First-principles data

## Cd(NH₃)₂B₆O₁₀N₂H₆ (#43)
r²SCAN+rVV10 results
electron effective mass: 0.57 m_0

## CaV2TeO8 (C2/m)
r2SCAN results
electron effective mass: 1.30 m_0

## C11H11FN2O (P21)
r²SCAN+rVV10 results
electron effective mass: 3.80 m_0

## RbNa2ScCl6 (C2)
r²SCAN+rVV10 results
electron effective mass: 12.00 m_0

## Cs₂Ag₃Br₅ (#12)
r²SCAN+rVV10 results
electron effective mass: 0.38 m_0

## Na₃Ca₂TaO₆ (#12)
r2SCAN results
electron effective mass: 1.20 m_0

## CsNaAgAs (#11)
r²SCAN+rVV10 results
electron effective mass: 0.30 m_0

## C₁₄H₁₇NO (#2)
r²SCAN+rVV10 results
electron effective mass: 6.90 m_0

## Cs₂Ce₂O₅ (#12)
r2SCAN results
electron effective mass: 32.00 m_0

## C₆H₁₆N₂O₁₀Te₂V₂ (#2)
r²SCAN+rVV10 results
electron effective mass: 3.60 m_0

## PdGa₂Br₈ (#12)
r²SCAN+rVV10 results
electron effective mass: 7.60 m_0

## monocalcium aluminate (#173)
r2SCAN results
electron effective mass: 0.45 m_0

## Na3As (P63/mmc)
r2SCAN results
electron effective mass: 0.11 m_0

## apatite-type Sr₁₀(PO₄)₆S
r2SCAN results
electron effective mass: 0.91 m_0

## SrTa₂O₃(PO₄)₂ (#166)
r2SCAN results
electron effective mass: 0.91 m_0

## BaCuPdF6 (C2)
r2SCAN results
electron effective mass: 30.00 m_0

## RbSrPSe₄ (#11)
r²SCAN+rVV10 results
electron effective mass: 0.75 m_0

## C5H5F5O2Zn (P-1)
r²SCAN+rVV10 results
electron effective mass: 33.00 m_0

## NdSmO2Se (P3m1)
r2SCAN results
electron effective mass: 0.63 m_0

## CaZnGe₂N₄ (#82)
r2SCAN results
electron effective mass: 0.22 m_0

## Tl₂MgTe₂ (#72)
r²SCAN+rVV10 results
electron effective mass: 0.34 m_0

## CsTlSbF5 (Cmcm)
r2SCAN results
electron effective mass: 0.87 m_0

## Na2TlTaO4 (I-42m)
r2SCAN results
electron effective mass: 0.67 m_0

## KSmS₂ (#166)
r²SCAN+rVV10 results
electron effective mass: 0.55 m_0

## C44H22F4N4 (P-1)
r²SCAN+rVV10 results
electron effective mass: 2.30 m_0

## TiNb₃(PO₄)₆ (#1)
r²SCAN+U results
electron effective mass: 7.30 m_0

## potassium dibromotetranitroplatinate(IV) (#14)
r2SCAN results
electron effective mass: 5.00 m_0

## YCuTe2 (Pnma)
r²SCAN+rVV10 results
electron effective mass: 0.57 m_0

## copper uranate (#14)
r2SCAN results
electron effective mass: 3.60 m_0

## Cs₂RbSrBr₅ (#71)
r²SCAN+rVV10 results
electron effective mass: 0.44 m_0

## SrY₂PdO₆ (#14)
r2SCAN results
electron effective mass: 2.70 m_0

## CoSbS (Pbca)
r2SCAN results
electron effective mass: 0.74 m_0